[DFT (r2SCAN)] rock-salt TiN, Cu substituting for Ti (remark: not checked against measurements): V_rel = 0.3 Å3, dE_f/dε for biaxial strain in the (001) plane, tension positive = -9 meV/%, dE_f/dε (uniaxial stress ∥ [100], tensile ε > 0) = -4 meV/%